Calculated properties

1. HfTa2N2 (space group R-3m): DFT (r2SCAN) formation energy per atom -1.06 eV atom⁻¹